Q: What does LDA give for U2MoWB8 [Amm2] (remark: doubtful)?
A: The average volume per atom is 10.0 Å³/atom.

Task: estimate the HSE06+D3 result for a nanosheet of ZrPtSe4 [C2/m] (layer count 1).
Answer: cleavage energy 0.25 J/m2

Task: estimate the TM result for a neutral Ta_W center in Ta5W [Cmmm] (Ta-rich case, periodic cell with 24 atoms) (remark: doubtful: it includes the strain energy of another functional's geometry).
Answer: defect formation enthalpy ΔHf 0.03 eV

Q: What does HSE06 give for Si3CO8 [C2]?
A: The formation enthalpy is -2.39 eV per atom.

Q: What does rVV10 give for Sb substituting for Te (next to 3 W) in WMoSe2Te2 [Pmm2] (1 in 8)?
A: The theoretical widest DOS gap near the Fermi level EF is 0.527 eV and the theoretical energy gap between occupied and unoccupied states is 0.000 eV.

Task: estimate the PBEsol result for Sc6ZnTe2 [P-62m].
Answer: bulk modulus B0 77 GPa

Task: estimate the HSE06 result for the (010) surface of Y6N5F [C2/m] (5.2 Å film) (remark: doubtful: it includes the strain energy of another functional's geometry).
Answer: surface energy γ 2.97 J/m2

Task: estimate the PET-OMat-S (machine-learned potential) result for SrGeV2O8 [C2/m].
Answer: shear modulus (VRH average) 34.67 GPa, Young's modulus E in the Hill approximation 87.36 GPa, ν_VRH 0.260, longitudinal sound speed in the polycrystalline material 5.371 km/s, S-wave velocity of the polycrystalline material 3.059 km/s and Debye temperature from elastic wave velocities 414.4 K

Task: estimate the r2SCAN result for Sb substituting for Nb (13-fold site) in a sheet of Nb2Se (1 in 16).
Answer: theoretical energy gap between occupied and unoccupied states 0.000 eV

Task: estimate the HSE06 result for BaCa4Te3Se2 [Cm].
Answer: density ρ 4.350 g/cm^3, mean NN distance 3.088 Å, unit-cell parameter a 14.92 Å, lattice parameter b 4.470 Å, c-axis lattice parameter 11.02 Å and interaxial angle β in the conventional cell 119.4 deg

Q: What does vdW-DF2 give for the SrCaZn2Sn2(11-20) surface [P3m1] (t_film = 4.7 Å)?
A: The VBM depth below vacuum is 2.69 eV.

Q: What does HSE06 give for ordered TlBr0.8I0.2 [C2/m]?
A: The theoretical min. direct gap is 2.962 eV.

Q: What does PBEsol give for a neutral V_N center (site 3 of 5) in ordered Ga0.4Al0.6N [R3m] (40-atom simulation cell) (remark: doubtful)?
A: The net μ_spin per cell is 0.125 Bohr magnetons and the largest local magnetic moment (spin contribution) is 0.008 Bohr magnetons.

Task: estimate the r2SCAN result for SrHf29Si18 [Cm].
Answer: average DOS within approximately ±0.4 eV of the Fermi level 0.460 states/eV per atom

Q: What does r2SCAN give for an Al_Sn center in fluorite-type PtSn2 [Fm-3m] (1 of 16 replaced)?
A: The unit-cell parameter a is 6.442 Å, the mean distance between the dopant and its 4 nearest neighbours is 2.692 Å and the change in average atomic volume is -1.929 %.

Q: What does r2SCAN give for NaLiMnBr4 [I-4]?
A: The magnetic moment per atom is 0.71 Bohr magnetons per atom.